Relaxed structures from a DFT study of an ordered monolayer of the thiol C10H5F17S (R-SH → RS* + H*, R = 1H,1H,2H,2H-perfluorodecyl, H* on a surface anion) on bare α-Al2O3(1-102)

They can include metastable forms, forms that only their symmetry keeps from distorting, and reference structures, such as a clean host or a free molecule. Many lattices were held, and may come from another functional. Learned potentials proposed many of the starting structures, and made any amorphous part.

A slab (48 Al, 30 C, 51 F, 15 H, 72 O and 3 S atoms), relaxed in rev-vdW-DF2 with the first 40 atoms held:
219
Lattice="9.0429 6.7633 0 -8.3691 4.5089 0 0 0 42" pbc="T T F"
O -2.243 2.468 1
O 2.412 2.869 1
O -6.427 4.723 1
O 4.371 4.723 1
O -1.772 5.123 1
O 0.186 6.977 1
O 4.842 7.378 1
O 0.657 9.632 1
Al 1.066 1.7 1.405
Al -3.119 3.955 1.405
Al -0.049 5.21 1.405
Al 3.495 6.209 1.405
Al -4.233 7.464 1.405
Al 6.565 7.464 1.405
Al -0.689 8.464 1.405
Al 2.38 9.718 1.405
O -0.571 0.906 1.92
O -4.756 3.16 1.92
O 0.188 3.405 1.92
O 1.858 5.415 1.92
O -3.996 5.66 1.92
O 6.802 5.66 1.92
O -2.327 7.669 1.92
O 2.618 7.914 1.92
Al -1.3 2.569 2.686
Al 1.979 3.712 2.686
Al -5.485 4.824 2.686
Al 5.314 4.824 2.686
Al -2.206 5.966 2.686
Al 1.129 7.078 2.686
Al 4.408 8.221 2.686
Al 0.223 10.475 2.686
O 1.775 1.754 3.135
O 3.791 3.577 3.135
O -2.41 4.008 3.135
O -0.394 5.831 3.135
O 4.204 6.263 3.135
O 6.22 8.086 3.135
O 0.02 8.517 3.135
O 2.035 10.34 3.135
O -0.711 2.152 4.436
O 1.301 3.974 4.432
O -4.896 4.402 4.427
O -2.878 6.232 4.428
O 7.915 6.232 4.43
O 1.72 6.657 4.431
O 3.735 8.48 4.43
O -2.467 8.913 4.432
Al 1.105 2.055 4.82
Al -3.083 4.307 4.814
Al 0.23 5.436 4.821
Al 3.533 6.555 4.817
Al -3.959 7.693 4.821
Al 6.835 7.692 4.82
Al -0.656 8.814 4.815
Al 2.655 9.939 4.818
O 2.91 2.35 5.528
O -2.954 2.599 5.548
O -1.272 4.605 5.536
O -7.143 4.849 5.527
O 3.663 4.852 5.546
O 5.343 6.858 5.545
O -0.522 7.107 5.54
O 1.156 9.109 5.531
Al -1.136 2.902 6.25
Al -5.348 5.152 6.241
Al -2.011 6.275 6.24
Al 4.59 8.523 6.247
Al 0.412 10.779 6.234
Al 2.164 4.013 6.255
Al 5.46 5.151 6.272
Al 1.283 7.405 6.255
O -1.344 0.972 6.633
O 0.673 2.792 6.64
O -5.524 3.216 6.627
O -3.526 5.065 6.592
O 1.092 5.478 6.632
O 3.1 7.299 6.617
O -3.09 7.732 6.639
O -1.087 9.557 6.611
O -1.844 3.214 7.936
O 2.786 3.601 7.94
O -5.989 5.41 7.922
O 1.006 10.338 7.938
O 4.82 5.44 7.977
O -1.411 5.823 7.959
O 0.636 7.673 7.951
O 5.188 8.086 7.971
Al -2.048 1.213 8.349
Al -2.992 4.66 8.289
Al 3.688 6.852 8.325
Al -0.464 9.093 8.3
Al 1.345 2.331 8.375
Al -6.191 3.538 8.382
Al 4.6 3.511 8.389
Al 0.447 5.787 8.386
O -0.227 1.56 9.108
O -4.392 3.801 9.118
O 2.237 6.018 9.145
O 7.167 6.297 9.136
O -1.945 8.296 9.107
O 0.532 4.055 9.155
O -3.596 6.283 9.169
O 2.995 8.542 9.159
Al -1.044 3.19 9.631
Al -1.748 6.548 9.649
Al 0.647 11.067 9.631
Al 2.431 4.225 9.709
Al 4.839 8.835 9.687
Al 5.646 5.381 9.942
Al -5.247 5.448 10.05
Al 1.466 7.648 9.992
O -2.454 2.077 10.068
O 2.174 2.465 10.114
O -6.7 4.302 10.054
O 4.165 4.295 10.105
O -0.039 6.578 10.101
O 0.416 9.219 10.129
O -1.904 4.706 10.225
O 4.651 6.975 10.199
H -0.295 9.127 10.875
H -2.557 4.623 11.019
H 4.005 6.822 10.97
H 7.335 7.36 11.482
S -4.248 4.605 11.947
S 6.563 5.114 12.064
S 2.45 7.562 12.052
C 7.476 6.693 12.351
H 8.542 6.454 12.504
H 0.208 7.467 12.937
H -4.197 7.558 12.93
F -1.415 2.864 12.975
H 1.006 5.881 13.095
C 1.15 6.967 13.21
H -5.852 5.711 13.347
C -4.777 5.503 13.44
H 5.868 7.692 13.433
C 6.92 7.403 13.59
H -2.907 6.601 13.708
C -3.991 6.795 13.7
C -1.33 1.883 13.96
F 0.01 1.586 14.086
F 0.946 9.551 14.249
H -4.642 4.8 14.273
H 6.956 6.721 14.456
F 4.33 5.141 14.649
F 3.085 9.051 14.605
C 1.494 7.257 14.673
F -1.654 4.865 15.049
H 2.364 6.672 15.005
C 1.794 8.719 14.964
F 2.614 3.08 15.065
C -4.397 7.335 15.059
F -3.172 2.759 15.168
C -1.832 2.505 15.303
H 0.635 6.955 15.297
F -2.33 8.457 15.423
C 4.687 4.138 15.519
F 0.196 3.776 15.579
C -1.147 3.833 15.796
F -7.097 4.638 15.974
F -4.162 6.373 16.027
F -1.674 1.542 16.266
C 1.618 9.09 16.47
F 4.603 6.959 16.681
F 0.277 9.132 16.735
F -5.413 3.518 16.88
C -6.765 3.683 16.895
C 4.329 4.61 16.974
F 2.979 4.82 17.009
F -1.369 6.505 17.089
F 2.165 8.092 17.233
C -1.377 4.118 17.329
F 6.379 5.804 17.325
C 5.029 5.928 17.469
F -2.715 4.043 17.582
F 0.514 5.513 17.696
C -0.842 5.501 17.848
F 1.921 1.919 17.948
F 4.649 3.619 17.854
F -0.73 3.145 18.034
F -0.143 0.099 18.203
C -7.215 4.206 18.308
F 4.765 8.624 18.699
C -6.359 5.404 18.849
F -5.06 5.008 18.945
C 4.741 6.242 18.99
F 3.397 6.17 19.214
F -0.686 8.122 19.18
F 1.903 9.947 19.213
C -1.201 5.797 19.354
F -2.541 6.032 19.423
C 5.239 7.636 19.507
F 6.604 7.65 19.462
F 5.365 5.284 19.734
F 1.726 3.774 19.849
F 0.883 6.78 20.002
C -0.456 7.031 19.967
F -0.908 4.707 20.121
C 1.583 1.428 20.267
F 0.232 1.594 20.32
F 3.595 2.722 20.412
C 2.253 2.795 20.639
F -3.55 3.493 20.804
C 4.778 7.968 20.973
F 3.448 8.267 20.957
F -6.425 5.005 21.201
C -0.877 7.405 21.428
F -2.191 7.695 21.515
C -3.517 2.417 21.621
F 4.975 6.889 21.787
F -0.169 8.497 21.8
F -2.231 2.107 21.888
C 2.065 3.246 22.124
F 2.555 4.502 22.251
F -0.594 6.393 22.28
F 0.76 3.252 22.472
F -4.133 2.735 22.782
F 2.741 2.435 22.966

A slab (48 Al, 30 C, 51 F, 15 H, 72 O and 3 S atoms), relaxed in rev-vdW-DF2 with the first 40 atoms held:
219
Lattice="9.0429 6.7633 0 -8.3691 4.5089 0 0 0 42" pbc="T T F"
O -2.243 2.468 1
O 2.412 2.869 1
O -6.427 4.723 1
O 4.371 4.723 1
O -1.772 5.123 1
O 0.186 6.977 1
O 4.842 7.378 1
O 0.657 9.632 1
Al 1.066 1.7 1.405
Al -3.119 3.955 1.405
Al -0.049 5.21 1.405
Al 3.495 6.209 1.405
Al -4.233 7.464 1.405
Al 6.565 7.464 1.405
Al -0.689 8.464 1.405
Al 2.38 9.718 1.405
O -0.571 0.906 1.92
O -4.756 3.16 1.92
O 0.188 3.405 1.92
O 1.858 5.415 1.92
O -3.996 5.66 1.92
O 6.802 5.66 1.92
O -2.327 7.669 1.92
O 2.618 7.914 1.92
Al -1.3 2.569 2.686
Al 1.979 3.712 2.686
Al -5.485 4.824 2.686
Al 5.314 4.824 2.686
Al -2.206 5.966 2.686
Al 1.129 7.078 2.686
Al 4.408 8.221 2.686
Al 0.223 10.475 2.686
O 1.775 1.754 3.135
O 3.791 3.577 3.135
O -2.41 4.008 3.135
O -0.394 5.831 3.135
O 4.204 6.263 3.135
O 6.22 8.086 3.135
O 0.02 8.517 3.135
O 2.035 10.34 3.135
O -0.711 2.15 4.437
O 1.302 3.972 4.429
O -4.898 4.4 4.428
O -2.881 6.234 4.427
O 7.916 6.231 4.43
O 1.721 6.659 4.428
O 3.737 8.481 4.429
O -2.468 8.915 4.432
Al 1.107 2.056 4.822
Al -3.086 4.305 4.814
Al 0.228 5.432 4.819
Al 3.534 6.555 4.816
Al -3.962 7.695 4.823
Al 6.837 7.69 4.82
Al -0.657 8.815 4.814
Al 2.657 9.941 4.818
O 2.91 2.35 5.532
O -2.952 2.596 5.549
O -1.276 4.603 5.531
O -7.141 4.85 5.534
O 3.662 4.854 5.549
O 5.345 6.857 5.545
O -0.525 7.108 5.534
O 1.158 9.111 5.529
Al -1.134 2.901 6.25
Al -2.017 6.278 6.232
Al 1.282 7.404 6.246
Al 4.593 8.524 6.246
Al 0.416 10.776 6.24
Al 2.165 4.012 6.263
Al 5.463 5.15 6.274
Al -5.352 5.154 6.252
O -1.341 0.967 6.637
O 0.674 2.794 6.643
O -5.524 3.215 6.635
O -3.531 5.062 6.589
O 1.084 5.476 6.618
O 3.101 7.305 6.609
O -3.095 7.735 6.641
O -1.083 9.557 6.613
O -1.841 3.207 7.935
O -5.988 5.415 7.938
O -1.422 5.816 7.94
O 0.638 7.671 7.937
O 1.013 10.329 7.949
O 2.778 3.609 7.953
O 4.828 5.449 7.982
O 5.191 8.078 7.976
Al -2.991 4.652 8.283
Al 3.684 6.851 8.306
Al -0.455 9.084 8.299
Al -2.035 1.207 8.353
Al 1.354 2.354 8.391
Al -6.187 3.531 8.391
Al 4.579 3.519 8.393
Al 0.438 5.776 8.366
O -0.218 1.556 9.115
O -4.39 3.794 9.111
O 2.238 6.015 9.083
O 7.189 6.282 9.144
O -1.942 8.298 9.101
O 0.528 4.056 9.161
O -3.605 6.284 9.162
O 3 8.526 9.187
Al -1.041 3.19 9.633
Al -1.764 6.547 9.625
Al 0.658 11.06 9.642
Al 4.85 8.833 9.683
Al 2.422 4.261 9.784
Al 5.658 5.374 9.935
Al -5.248 5.459 10.039
Al 1.47 7.589 9.983
O -2.445 2.075 10.068
O 2.179 2.478 10.133
O -6.69 4.297 10.065
O 4.177 4.3 10.102
O -0.063 6.568 10.056
O -1.92 4.705 10.207
O 4.691 6.99 10.232
O 0.463 9.189 10.172
H -0.273 9.101 10.892
H -2.572 4.621 11.002
H 4.143 6.866 11.059
H 7.4 7.335 11.422
S -4.256 4.596 11.939
S 2.296 6.719 11.973
S 6.579 5.122 12.061
C 7.512 6.692 12.315
H 8.57 6.444 12.5
H 0.209 7.632 12.818
F -1.336 2.898 12.877
H -4.237 7.581 12.889
H 0.397 5.905 13.184
C 0.919 6.874 13.181
H -5.845 5.715 13.343
H 5.902 7.771 13.316
C -4.767 5.517 13.423
C 6.941 7.457 13.511
H -2.905 6.644 13.622
C -3.992 6.822 13.651
C -1.285 1.923 13.872
F 0.046 1.598 14.018
F 1.241 9.509 14.012
H -4.612 4.831 14.266
H 6.929 6.801 14.397
F 3.236 8.675 14.507
F 4.361 5.163 14.603
C 1.344 7.19 14.612
C 1.896 8.593 14.822
F -1.685 4.934 14.985
H 2.091 6.473 14.984
C -4.356 7.356 15.025
F -3.126 2.817 15.066
F 2.655 3.088 15.081
C -1.787 2.565 15.202
H 0.449 7.092 15.248
F -2.28 8.471 15.332
F 0.224 3.893 15.365
C 4.739 4.159 15.461
C -1.103 3.903 15.674
F -6.958 4.603 15.784
F -4.074 6.397 15.984
F -1.629 1.616 16.178
C 1.704 9.067 16.3
F 0.354 9.189 16.51
F 4.639 6.991 16.624
F -5.299 3.453 16.694
C -6.647 3.646 16.711
C 4.425 4.637 16.922
F 3.075 4.837 17.003
F -1.319 6.529 17.031
F 2.173 8.076 17.123
C -1.239 4.139 17.224
F 6.471 5.869 17.151
C 5.13 5.965 17.378
F -2.554 3.989 17.564
F 0.61 5.587 17.57
F 2.049 1.902 17.775
F -0.496 3.181 17.849
F 4.784 3.658 17.801
C -0.741 5.528 17.754
F -0.016 0.105 18.002
C -7.095 4.191 18.122
F 4.768 8.638 18.629
C -6.231 5.381 18.667
F -4.932 4.981 18.757
C 4.932 6.26 18.916
F 2 9.941 19.04
F -0.408 8.067 19.115
F 3.616 6.089 19.241
C -1.072 5.78 19.274
F 6.714 7.798 19.273
F -2.401 6.061 19.372
C 5.359 7.687 19.403
F 5.682 5.351 19.605
F 1.825 3.745 19.67
C -0.269 6.964 19.909
F -0.809 4.653 19.998
F 1.05 6.628 19.981
C 1.711 1.397 20.091
F 0.357 1.54 20.15
F -4.666 7.226 20.252
C 2.357 2.774 20.465
F -3.425 3.522 20.719
C 4.957 7.985 20.895
F 3.622 8.258 20.937
F -6.276 4.979 21.022
C -0.709 7.36 21.358
F -1.987 7.79 21.394
C -3.334 2.44 21.525
F -2.032 2.154 21.736
F 5.208 6.9 21.685
F 0.095 8.361 21.783
C 2.149 3.226 21.948
F 2.623 4.488 22.076
F -0.576 6.308 22.198
F 0.839 3.219 22.281
F -3.907 2.735 22.714
F 2.826 2.426 22.798

A slab (36 Al, 20 C, 34 F, 10 H, 54 O and 2 S atoms), relaxed in rev-vdW-DF2 with the first 30 atoms held:
156
Lattice="12.5537 -6.7633 0 2.4292 4.5089 0 0 0 42" pbc="T T F"
O 10.311 -4.295 1
O 6.126 -2.041 1
O 10.781 -1.64 1
O 1.942 0.214 1
O 6.597 0.615 1
O 2.412 2.869 1
Al 9.435 -2.809 1.405
Al 12.505 -1.554 1.405
Al 5.251 -0.554 1.405
Al 8.32 0.701 1.405
Al 1.066 1.7 1.405
Al 4.136 2.955 1.405
O 11.982 -5.858 1.92
O 7.798 -3.603 1.92
O 12.742 -3.358 1.92
O 3.613 -1.349 1.92
O 8.558 -1.104 1.92
O 4.373 1.151 1.92
Al 11.253 -4.194 2.686
Al 14.532 -3.052 2.686
Al 7.069 -1.94 2.686
Al 10.348 -0.797 2.686
Al 2.884 0.315 2.686
Al 6.163 1.457 2.686
O 10.144 -2.755 3.135
O 12.16 -0.932 3.135
O 5.96 -0.501 3.135
O 7.975 1.322 3.135
O 1.775 1.754 3.135
O 3.791 3.577 3.135
O 11.84 -4.614 4.434
O 13.85 -2.793 4.432
O 7.658 -2.359 4.432
O 9.676 -0.53 4.431
O 3.476 -0.107 4.425
O 5.492 1.721 4.425
Al 9.469 -2.455 4.813
Al 12.782 -1.334 4.818
Al 5.285 -0.2 4.814
Al 8.595 0.933 4.82
Al 1.106 2.043 4.824
Al 4.407 3.179 4.822
O 9.602 -4.159 5.545
O 11.277 -2.157 5.541
O 5.422 -1.91 5.546
O 7.103 0.098 5.533
O 1.224 0.334 5.526
O 2.909 2.341 5.528
Al 11.415 -3.872 6.247
Al 10.539 -0.484 6.234
Al 3.036 0.635 6.249
Al 6.349 1.763 6.243
Al 7.204 -1.597 6.266
Al 2.166 4.004 6.256
O 11.2 -5.797 6.627
O 13.216 -3.979 6.637
O 7.042 -3.534 6.644
O 9.029 -1.693 6.606
O 2.848 -1.294 6.622
O 4.862 0.534 6.602
O 10.715 -3.568 7.942
O 2.389 0.896 7.917
O 6.974 1.324 7.947
O 2.751 3.613 7.939
O 6.574 -1.314 7.978
O 11.139 -0.941 7.963
Al 9.592 -2.12 8.289
Al 5.435 0.119 8.321
Al 10.548 -5.579 8.359
Al 6.362 -3.233 8.384
Al 2.147 -0.97 8.374
Al 1.334 2.307 8.375
O 12.315 -5.248 9.129
O 8.171 -2.97 9.116
O 3.996 -0.695 9.139
O 4.766 1.796 9.114
O 13.052 -2.733 9.166
O 8.95 -0.473 9.175
Al 6.596 2.07 9.626
Al 11.506 -3.611 9.651
Al 10.811 -0.209 9.656
Al 2.403 4.217 9.77
Al 7.367 -1.356 9.972
Al 3.15 0.942 9.979
O 10.095 -4.686 10.103
O 5.887 -2.457 10.095
O 1.721 -0.228 10.051
O 2.154 2.437 10.072
O 10.619 -2.068 10.206
O 6.379 0.233 10.172
H 9.909 -2.177 10.949
H 5.726 0.25 10.96
F 14.523 -2.058 11.741
H 4.14 3.125 11.83
S 8.367 -1.53 12.041
S 4.06 0.701 12.11
H 6.696 -3.28 12.221
H 1.711 2.181 12.393
C 3.859 2.453 12.653
F 12.225 -3.03 12.831
C 7.376 -2.789 12.933
C 14.552 -2.622 13.097
C 2.399 2.695 13.08
F 10.439 -5.465 13.306
H 8.065 -3.539 13.346
H 4.544 2.629 13.491
C 13.101 -2.273 13.576
H 5.964 -1.292 13.663
F 0.456 0.43 13.748
F 6.992 1.1 13.894
C 6.571 -2.122 14.057
H 2.222 2.296 14.093
C 8.073 1.392 14.714
H 7.248 -1.707 14.818
F 10.461 -2.29 14.857
F 8.744 0.197 14.934
C 12.815 -2.535 15.101
F 4.172 -0.708 15.231
F 12.733 -3.888 15.29
F 11.628 -0.511 15.517
C 11.497 -1.863 15.639
F 5.181 2.163 15.714
F 13.871 -2.06 15.823
C 3.891 -1.708 16.121
C 7.487 1.758 16.116
F 7.009 0.613 16.694
F 2.35 0.793 16.736
F 6.079 -2.28 16.896
F 8.822 -1.902 16.987
C 11.178 -2.183 17.148
F 11.006 -3.531 17.286
F 3.686 3.468 17.353
C 3.644 -1.049 17.527
C 2.312 -0.23 17.648
F 10.037 -0.122 17.554
C 9.898 -1.47 17.709
F 4.682 -0.206 17.781
F 12.25 -1.791 17.893
F 12.39 -5.806 18.432
F 13.897 -4.181 18.543
F 6.051 2.474 18.476
F 7.245 -1.27 19.142
C 2.063 0.372 19.082
C 0.91 1.428 19.128
C 9.608 -1.742 19.226
F 9.377 -3.075 19.407
F 3.198 0.974 19.541
C 8.377 -0.969 19.81
F 8.574 0.367 19.765
F 1.741 -0.656 19.924
F 10.692 -1.373 19.969
F 12.118 -3.923 20.474
C 12.967 -4.972 20.566
F 12.309 -6.007 21.13
F 8.226 -1.34 21.104
F 1.452 2.141 21.358

A slab (36 Al, 20 C, 34 F, 10 H, 54 O and 2 S atoms), relaxed in rev-vdW-DF2 with the first 30 atoms held:
156
Lattice="12.5537 -6.7633 0 2.4292 4.5089 0 0 0 42" pbc="T T F"
O 10.311 -4.295 1
O 6.126 -2.041 1
O 10.781 -1.64 1
O 1.942 0.214 1
O 6.597 0.615 1
O 2.412 2.869 1
Al 9.435 -2.809 1.405
Al 12.505 -1.554 1.405
Al 5.251 -0.554 1.405
Al 8.32 0.701 1.405
Al 1.066 1.7 1.405
Al 4.136 2.955 1.405
O 11.982 -5.858 1.92
O 7.798 -3.603 1.92
O 12.742 -3.358 1.92
O 3.613 -1.349 1.92
O 8.558 -1.104 1.92
O 4.373 1.151 1.92
Al 11.253 -4.194 2.686
Al 14.532 -3.052 2.686
Al 7.069 -1.94 2.686
Al 10.348 -0.797 2.686
Al 2.884 0.315 2.686
Al 6.163 1.457 2.686
O 10.144 -2.755 3.135
O 12.16 -0.932 3.135
O 5.96 -0.501 3.135
O 7.975 1.322 3.135
O 1.775 1.754 3.135
O 3.791 3.577 3.135
O 11.841 -4.61 4.437
O 13.85 -2.789 4.434
O 7.659 -2.357 4.432
O 9.682 -0.529 4.424
O 3.471 -0.113 4.425
O 5.487 1.716 4.423
Al 9.474 -2.443 4.816
Al 12.783 -1.325 4.823
Al 5.28 -0.207 4.81
Al 8.597 0.923 4.816
Al 1.107 2.047 4.825
Al 4.401 3.174 4.821
O 5.417 -1.916 5.545
O 7.096 0.092 5.528
O 1.222 0.332 5.529
O 2.907 2.337 5.526
O 9.605 -4.148 5.555
O 11.282 -2.148 5.551
Al 3.028 0.63 6.244
Al 6.347 1.751 6.236
Al 11.42 -3.866 6.259
Al 7.205 -1.604 6.259
Al 10.554 -0.477 6.258
Al 2.16 4.012 6.264
O 11.193 -5.786 6.643
O 13.225 -3.978 6.638
O 7.025 -3.541 6.624
O 9.03 -1.674 6.601
O 2.85 -1.308 6.627
O 4.851 0.527 6.592
O 10.739 -3.534 7.95
O 2.402 0.88 7.92
O 6.961 1.282 7.948
O 2.765 3.598 7.935
O 6.556 -1.32 7.97
O 11.114 -0.914 8.017
Al 9.623 -2.079 8.281
Al 5.408 0.092 8.294
Al 10.514 -5.546 8.387
Al 6.358 -3.286 8.36
Al 2.156 -0.987 8.379
Al 1.349 2.294 8.37
O 8.178 -2.959 8.988
O 12.342 -5.245 9.117
O 4.781 1.749 9.137
O 13.076 -2.718 9.168
O 3.997 -0.726 9.151
O 8.938 -0.498 9.247
Al 11.546 -3.6 9.642
Al 6.587 2.026 9.626
Al 2.403 4.218 9.753
Al 7.357 -1.435 9.885
Al 10.8 -0.092 9.879
Al 3.144 0.924 10.001
O 10.147 -4.671 10.079
O 5.872 -2.484 10.051
O 1.722 -0.249 10.057
O 2.165 2.43 10.067
O 10.689 -2.047 10.315
O 6.444 0.171 10.277
H 5.741 0.179 11.01
H 10.111 -2.277 11.087
S 8.19 -2.939 11.782
F 14.499 -2.076 11.755
H 4.088 3.116 11.926
S 4.017 0.685 12.145
H 8.341 1.066 12.233
H 1.627 2.161 12.348
C 3.763 2.423 12.715
F 12.139 -3.125 12.804
C 6.791 -3.316 12.882
C 14.452 -2.654 13.097
C 2.284 2.658 13.077
F 10.292 -5.518 13.161
H 9.452 0.235 13.369
C 12.98 -2.3 13.519
H 6.361 -1.248 13.454
H 4.397 2.581 13.594
F 0.335 0.377 13.804
C 6.543 -2.228 13.926
F 6.631 1.918 13.891
H 2.058 2.243 14.075
H 7.401 -2.125 14.608
C 5.309 -2.598 14.725
F 10.284 -2.316 14.669
C 12.648 -2.446 15.047
F 7.865 0.621 15.2
F 11.34 -0.465 15.291
F 3.109 -0.409 15.289
F 12.646 -3.776 15.37
C 11.268 -1.816 15.476
F 13.631 -1.823 15.756
F 5.67 -0.497 15.779
C 5.009 -1.675 15.964
F 5.166 2.078 16.127
C 3.511 -1.314 16.234
F 8.563 -1.646 16.759
C 10.884 -2.097 16.98
F 10.599 -3.425 17.112
F 5.509 -2.276 17.09
F 2.026 1.257 17.068
F 3.361 3.834 17.224
F 9.88 0.05 17.35
C 9.649 -1.284 17.509
C 3.272 -0.695 17.662
F 11.963 -1.795 17.755
C 1.922 0.09 17.774
F 4.291 0.158 17.965
F 11.994 -5.506 18.401
F 3.256 -1.708 18.579
F 7.066 -0.655 18.807
F 13.498 -4.008 19.05
C 9.307 -1.526 19.021
F 8.919 -2.822 19.186
C 12.953 -5.226 19.331
C 1.518 0.446 19.25
C 8.167 -0.607 19.586
F 8.583 0.674 19.68
F 10.413 -1.293 19.786
F 2.616 0.905 19.917
F 3.5 3.823 19.869
C 12.239 -5.115 20.717
F 11.455 -4.013 20.71
F 7.845 -1.047 20.823
F 13.89 -1.683 20.952
F 13.148 -4.999 21.712

A slab (36 Al, 20 C, 34 F, 10 H, 54 O and 2 S atoms), relaxed in rev-vdW-DF2 with the first 30 atoms held:
156
Lattice="-5.94 9.0178 0 -6.6137 -2.2544 0 0 0 42" pbc="T T F"
O -4.201 0.615 1
O -2.243 2.468 1
O -8.386 2.869 1
O -6.427 4.723 1
O -10.612 6.977 1
O -5.957 7.378 1
Al -5.548 -0.554 1.405
Al -2.478 0.701 1.405
Al -6.662 2.955 1.405
Al -3.119 3.955 1.405
Al -10.847 5.209 1.405
Al -7.303 6.209 1.405
O -7.185 -1.349 1.92
O -6.425 1.151 1.92
O -4.756 3.16 1.92
O -8.941 5.415 1.92
O -3.996 5.66 1.92
O -8.181 7.914 1.92
Al -7.914 0.315 2.686
Al -4.635 1.457 2.686
Al -8.82 3.712 2.686
Al -5.485 4.824 2.686
Al -9.669 7.078 2.686
Al -6.391 8.221 2.686
O -4.839 -0.501 3.135
O -2.823 1.323 3.135
O -9.023 1.754 3.135
O -7.008 3.577 3.135
O -11.192 5.831 3.135
O -6.594 6.263 3.135
O -7.325 -0.108 4.431
O -5.31 1.721 4.429
O -9.496 3.976 4.432
O -4.892 4.406 4.432
O -9.083 6.658 4.429
O -7.066 8.482 4.429
Al -5.513 -0.2 4.815
Al -2.203 0.925 4.821
Al -6.388 3.182 4.82
Al -3.078 4.302 4.822
Al -10.573 5.439 4.82
Al -7.27 6.559 4.814
O -3.702 0.093 5.532
O -7.885 2.346 5.53
O -2.952 2.592 5.537
O -7.135 4.856 5.541
O -5.458 6.862 5.539
O -11.325 7.108 5.541
Al -4.443 1.757 6.245
Al -8.641 4.021 6.237
Al -6.201 8.526 6.245
Al -7.762 0.64 6.256
Al -5.322 5.156 6.254
Al -9.532 7.412 6.26
O -5.942 0.539 6.613
O -1.334 0.96 6.637
O -5.522 3.225 6.626
O -3.51 5.048 6.631
O -9.714 5.485 6.633
O -7.713 7.309 6.609
O -8.414 0.905 7.939
O -3.834 1.314 7.947
O -8.022 3.615 7.92
O -4.241 -1.336 7.961
O -5.997 5.459 7.952
O -5.613 8.081 7.966
Al -5.353 0.09 8.326
Al -6.224 3.475 8.345
Al -7.147 6.878 8.3
Al -1.994 1.278 8.391
Al -9.468 2.34 8.361
Al -10.374 5.79 8.383
O -6.821 -0.718 9.141
O -6.039 1.785 9.128
O -4.397 3.808 9.098
O -8.574 6.03 9.139
O -1.867 -0.484 9.182
O -10.274 4.067 9.153
Al -4.193 2.048 9.626
Al -8.386 4.24 9.685
Al -5.2 5.427 9.709
Al -5.951 8.805 9.66
Al -7.666 0.969 9.994
Al -9.353 7.64 10.006
O -2.49 2.044 10.081
O -8.617 2.488 10.086
O -6.639 4.328 10.064
O -10.854 6.557 10.096
O -4.408 0.204 10.171
O -6.157 6.949 10.214
H -5.124 0.151 10.931
H -6.894 6.79 10.918
H -5.676 3.056 11.195
F -4.489 5.107 11.741
S -6.686 0.455 12.027
S -8.526 7.103 12.12
H -4.262 2.333 12.15
C -5.244 2.842 12.192
H -6.648 8.657 12.374
H -2.272 0.449 12.617
C -1.708 -0.47 12.834
C -5.034 4.229 12.766
C -6.288 1.994 12.931
H -7.213 2.573 13.049
F -6.202 4.804 13.15
F -2.87 3.662 13.504
F -9.236 3.964 13.671
H -5.937 1.692 13.926
C -4.005 4.288 13.926
F -6.16 -1.573 14.248
F -4.679 6.536 14.432
C -7.459 8.372 14.356
C -10.213 3.446 14.473
H -6.9 7.452 14.579
F -1.52 1.688 14.655
H -2.497 -0.707 14.862
C -0.766 0.555 14.899
F -4.559 3.556 14.949
C -9.687 3.379 15.949
F -7.642 4.61 15.926
F -9.534 5.763 15.889
F -6.392 0.638 16.049
F -8.843 2.311 16.061
C -0.405 0.599 16.412
C -8.918 4.666 16.412
F -4.766 -0.821 16.455
C -6.047 -0.464 16.78
F -4.148 5.447 16.771
F -5.736 8.444 16.766
F -1.557 0.724 17.142
F -4.67 1.802 17.587
F -7.979 6.996 17.787
C -8.874 4.804 17.978
C -6.048 -0.039 18.285
F -6.567 5.348 18.274
F -10.106 5.198 18.413
F -8.584 3.58 18.512
C -7.821 5.836 18.491
F -7.231 0.58 18.563
C -4.871 0.951 18.637
F -3.735 0.225 18.839
F -5.936 -1.155 19.063
F -3.171 3.08 19.367
F -6.086 2.754 19.626
C -5.134 1.819 19.914
C -7.924 6.186 20.013
F -9.08 6.819 20.299
F -6.895 7.003 20.332
C -3.857 2.569 20.43
F -4.666 4.813 20.713
F -7.84 5.063 20.762
F -5.598 1.005 20.908
F -3.061 1.684 21.092
C -4.158 3.764 21.394
F -3.004 4.152 21.98
F -5.035 3.394 22.356
